Calculated properties

r2SCAN+rVV10 gives SrAg2GeTe4 in I222 an occupied Te 5s band centre relative to E_F of -11.65 eV, a Te 5p orbital occupancy per atom of 4.6 and an occupied Te 5p band centre relative to E_F of -3.13 eV. r2SCAN meta-GGA predicts that Zr2InSb2 in P4/mbm has an occupied Sb 5s band centre relative to E_F of -9.67 eV, a Sb 5p orbital occupancy per atom of 3.5 and an occupied Sb 5p band centre relative to E_F of -2.98 eV. r2SCAN meta-GGA gives La2Ru2CP2 in C2/m an occupied C 2p band centre relative to E_F of -4.36 eV, a P 3p orbital occupancy per atom of 3.5 and an occupied P 3p band centre relative to E_F of -4.27 eV. r2SCAN meta-GGA predicts that Y4SbAsS2 in P2/m has an occupied As 4s band centre relative to E_F of -11.33 eV, an As 4p orbital occupancy per atom of 4.0, an occupied As 4p band centre relative to E_F of -3.20 eV, a S 3p orbital occupancy per atom of 4.7 and an occupied S 3p band centre relative to E_F of -5.26 eV. r2SCAN meta-GGA gives Pa2ScB6C3 in P6/mmm an occupied B 2p band centre relative to E_F of -5.04 eV, a C 2p orbital occupancy per atom of 3.1 and an occupied C 2p band centre relative to E_F of -5.18 eV. r2SCAN meta-GGA predicts that Cu3GeSeS3 in Cm has an occupied Se 4p band centre relative to E_F of -3.49 eV, a S 3p orbital occupancy per atom of 4.7 and an occupied S 3p band centre relative to E_F of -4.07 eV. r2SCAN+rVV10 predicts that Y4CTe3 in Cmmm has an occupied Te 5p band centre relative to E_F of -3.86 eV. r2SCAN+rVV10 predicts that La4SnPS2 in P2/m has an occupied Sn 5p band centre relative to E_F of -1.19 eV, a P 3p orbital occupancy per atom of 3.8, an occupied P 3p band centre relative to E_F of -2.41 eV, a S 3p orbital occupancy per atom of 4.6 and an occupied S 3p band centre relative to E_F of -4.23 eV. r2SCAN+rVV10 gives In2SbTe in P4/mmm an occupied Sb 5p band centre relative to E_F of -2.51 eV, a Te 5s orbital occupancy per atom of 1.7, an occupied Te 5s band centre relative to E_F of -11.51 eV, a Te 5p orbital occupancy per atom of 4.3 and an occupied Te 5p band centre relative to E_F of -3.18 eV. r2SCAN meta-GGA gives AmSeS in P2_1/c an occupied S 3p band centre relative to E_F of -2.93 eV. r2SCAN+rVV10 predicts that Ba2GaZrTe5 in Cmc21 has an occupied Zr 4d band centre relative to E_F of -3.00 eV, a Te 5s orbital occupancy per atom of 1.8, an occupied Te 5s band centre relative to E_F of -11.60 eV, a Te 5p orbital occupancy per atom of 4.8 and an occupied Te 5p band centre relative to E_F of -3.13 eV. r2SCAN meta-GGA gives Sc5AsSe5 in C2/m an occupied Se 4p band centre relative to E_F of -4.26 eV. r2SCAN+rVV10 gives RbTlSb in C2/m an occupied Sb 5s band centre relative to E_F of -8.87 eV, a Sb 5p orbital occupancy per atom of 3.7 and an occupied Sb 5p band centre relative to E_F of -2.12 eV. r2SCAN meta-GGA gives Li2AgNpS4 in P2/m an occupied S 3p band centre relative to E_F of -2.73 eV. r2SCAN meta-GGA gives SmAsSe in P4/nmm an occupied Se 4p band centre relative to E_F of -2.24 eV. r2SCAN meta-GGA predicts that YbPtSb in F-43m has an occupied Sb 5s band centre relative to E_F of -9.52 eV, a Sb 5p orbital occupancy per atom of 3.4 and an occupied Sb 5p band centre relative to E_F of -2.89 eV.